Simulation summary

With HSE06+SOC, we obtain for the In0.0625Al0.375Ga0.5625Sb/In0.3125Ga0.6875Sb heterojunction, strained to InAs (001) a conduction band offset ΔEc (positive if lower in In0.0625Al0.375Ga0.5625Sb) of -0.426 eV, a valence band offset ΔEv (positive if lower in In0.3125Ga0.6875Sb) of -0.249 eV, a computed band gap of In0.0625Al0.375Ga0.5625Sb of 1.04 eV and a computed band gap of In0.3125Ga0.6875Sb of 0.362 eV.
With r²SCAN+rVV10, we obtain for Cmcm Pd3S(001) on Pm-3n V3Si(110) a work of separation W_sep of 4.84 J m-2, a shortest distance across the interface of 2.29 Å and a work function difference (Pd3S minus V3Si) of 1.55 eV.